Computed values

formula, case, method, remark, result
O interstitial near the amorphous HfO2/amorphous InGaZn4O7 interface, "on the a-HfO2 side, 0.1 Å from interface 2, bonds: 1 O at charge +2, 2 Hf and 1 In at charge -2", TASK, one site in one model; one charge is only metastable; the glass itself may hold the carrier; the defect moves or rebonds away from this site; not converged with the cell's size; its depth differs with its charge; the same calculation in HSE06 missed its lab check, (-1/-2) charge transition level above the VBM of amorphous InGaZn4O7 -0.03 eV
interstitial Cu near the interface of amorphous Al2O3 on amorphous InGaZn4O7, "1.8 Å into the amorphous Al2O3 from interface 1, bonded to 4 O at charge +3, bonded to 4 O at charge +1", TASK, one site in one model; one charge is only metastable; the glass itself may hold the carrier; not converged with the cell's size; the same calculation in HSE06 missed its lab check, (+3/+2) charge transition level above the VBM of amorphous InGaZn4O7 -0.32 eV